Computed values

- MnPt5Sb (manganese platinum antimonide) (P4/mmm), on the lattice of MnCu5Sb: hybrid DFT (HSE06) magnetic moment 0.7 μB/atom
- Cr2Co3Ir3 intermetallic (Fmmm): optPBE-vdW (remark: doubtful) magnetic moment 0.0 μB/atom
- LaIrSbO6 (P312): SCAN magnetic moment 0.1 μB/atom
- Na2UBr6 (sodium uranium bromide) (Fm-3m): PBEsol+SOC magnetic moment 0.2 μB/atom
- Fe3GeO4 (I-42m), at 1.5 GPa: hybrid DFT (HSE06) (remark: not the ground state) magnetic moment 1.5 μB/atom
- CaRhCoP2 (calcium rhodium cobalt phosphide) (I-4m2), +0.75% biaxial strain in the (100) plane: BLYP magnetic moment 0.1 μB/atom
- FeCo3Si2 (iron cobalt silicide) (C2/m), at 5 GPa: DFT-PBEsol magnetic moment 0.6 μB/atom
- EuTcGe (Pnma): PBE+U magnetic moment 2.3 μB/atom
- TaNbCo4Mo2 intermetallic (P-4m2), on the lattice of TaNbW4Mo2: OFR2 magnetic moment 1.1 μB/atom
- CoIrAl intermetallic (F-43m), spins parallel: DFT (r2SCAN) magnetic moment 0.8 μB/atom
- RbFeCl3 (rubidium iron chloride) (Pm-3m), -0.75% uniaxial strain along [001]: LDA+U magnetic moment 0.0 μB/atom
- HfFe2Pd9 intermetallic (P4/mmm), +1% biaxial strain in the (110) plane: hybrid DFT (HSE06) magnetic moment 0.8 μB/atom
- FeAl5 intermetallic (P-62m): optB88-vdW magnetic moment 0.0 μB/atom
- Fe2Pd3Ni3 (Pm), +1.5% biaxial strain in the (001) plane, other dimensions held: DFT-PBEsol magnetic moment 1.1 μB/atom
- VFeCoRh (Pmmm): DFT-PBEsol magnetic moment 0.3 μB/atom
- Sc3Zr3MnSb2 (P-62m): vdW-DF2 (remark: doubtful: the result may owe much to the strain of another method's geometry) magnetic moment 0.0 μB/atom
- Fe4PtNi intermetallic (Cmmm), +1.6% biaxial strain in the (001) plane: DFT-PBEsol magnetic moment 1.8 μB/atom
- HfZrMn4 intermetallic (F-43m), spins parallel: DFT (r2SCAN) magnetic moment 0.8 μB/atom
- PtNO2F6 (Cmmm), at 6 GPa: rev-vdW-DF2 magnetic moment 0.1 μB/atom
- Ca2ScFe3O8 (calcium scandium iron oxide) (Cm): DFT (r2SCAN) magnetic moment 1.1 μB/atom
- VSnS3Se (P3m1): rVV10 magnetic moment 0.2 μB/atom
- GdCuAl4Ge2 (gadolinium copper aluminum germanide) (R-3m), on the lattice of GdAuAl4Ge2: DFT (r2SCAN) magnetic moment 0.9 μB/atom
- Sr2Cr2O5 (strontium chromium oxide) (Pmmm), on the lattice of Sr2Ti2O5: DFT-PBEsol magnetic moment 0.6 μB/atom
- FeCo2PdNi4 intermetallic (P-4m2): DFT-PBEsol magnetic moment 1.1 μB/atom